Computed values

[r2SCAN on HSE06 geometries] monoclinic HfO2, defect pair of a silicon-on-hafnium substitution and a tantalum-on-hafnium substitution, charge 0, spin 1/2, about C1 symmetry, nucleus: O with 1 Si at 1.70 Å and 2 Hf at 2.13 Å, 1.7 Å from the atom with the most spin: quadrupole coupling eQVzz/h of ¹⁷O = 2.35 MHz, net spin on the atom (in its Voronoi cell) = 0.041 electrons